Computed values

GeTe [R3m] (polar rhombohedral, tensile loading along [2-1-10] with the other five stress components relaxed) was studied in GGA-PBEsol (remark: not checked against measurements; in r2SCAN an instability sets in before the peak), where its engineering strain at the peak of the tensile stress–strain curve equals 17.5 %.

Within r²SCAN, Pt2Si [I4/mmm] (under [100] uniaxial tensile stress) (remark: not checked against measurements; the crystal gives way abruptly) is found to have an engineering strain at the peak of the tensile stress–strain curve of 9.7 %.

An ordered alloy with B on 1 of 8 Ga sites in GaAs [F-43m] (neutral Ga7BAs8 cell of symmetry F-43m, in tension along [111], other stresses relaxed) was studied in RPBE (remark: not checked against measurements; the structure may change to another form before the highest stress; the functionals may not fail in the same way; earlier instabilities weren't tested), where its engineering strain at the peak of the tensile stress–strain curve equals 17.3 % and its Δσ_ideal/σ_ideal(pure host) equals -16.7 %.

ZnO [P6_3mc] (wurtzite phase, under uniaxial tensile stress in the [10-11] direction) was studied in RPBE (remark: not checked against measurements), where its engineering strain at the peak of the tensile stress–strain curve equals 16.2 %.

Within RPBE, SiC [P6_3mc] (wurtzite phase, under uniaxial tensile stress in the [10-10] direction) (remark: not checked against measurements) is found to have an engineering strain at the peak of the tensile stress–strain curve of 17.5 %.

Within GGA-PBEsol, Ni2Al3 [P-3m1] (D513 structure, in tension along [2-1-10], other stresses relaxed) (remark: not checked against measurements; in r2SCAN an instability sets in before the peak) is found to have an engineering strain at the peak of the tensile stress–strain curve of 22.5 %.

Within GGA-PBEsol, HfN [Fm-3m] (under [110] uniaxial tensile stress) (remark: not checked against measurements; in r2SCAN an instability sets in before the peak) is found to have an engineering strain at the peak of the tensile stress–strain curve of 35 %.

InP [P6_3mc] (wurtzite phase, under uniaxial tensile stress in the [2-1-10] direction) was studied in r²SCAN (remark: not checked against measurements), where its engineering strain at the peak of the tensile stress–strain curve equals 25 %.

PtSi [Pnma] (MnP-type structure, axes b < a < c, in tension along [001], other stresses relaxed) was studied in RPBE (remark: not checked against measurements; in r2SCAN the structure is unstable, or nearly so, even before it's strained; earlier instabilities weren't tested), where its engineering strain at the peak of the tensile stress–strain curve equals 13.8 %.

NiGe [Pnma] (MnP structure with b < a < c, under uniaxial tensile stress in the [001] direction) was studied in GGA-PBEsol (remark: not checked against measurements), where its engineering strain at the peak of the tensile stress–strain curve equals 10 %.

AlNi3 [Pm-3m] (L12, pulled along [110], free to relax laterally and in shear) was studied in r²SCAN (remark: not checked against measurements), where its engineering strain at the peak of the tensile stress–strain curve equals 8.4 %.

BeSe [F-43m] (under [100] uniaxial tensile stress) was studied in GGA-PBEsol (remark: not checked against measurements; in r2SCAN an instability sets in before the peak), where its engineering strain at the peak of the tensile stress–strain curve equals 47.5 %.

Within r²SCAN, TiO2 [P4_2/mnm] (rutile type, tensile loading in the [100] direction, transverse and shear stresses relaxed) (remark: not checked against measurements; in r2SCAN an instability sets in before the peak) is found to have an engineering strain at the peak of the tensile stress–strain curve of 27.5 %.

Within GGA-PBEsol, Ni3Si [Pm-3m] (L12, pulled along [100], free to relax laterally and in shear) (remark: not checked against measurements; in r2SCAN an instability sets in before the peak) is found to have an engineering strain at the peak of the tensile stress–strain curve of 30 %.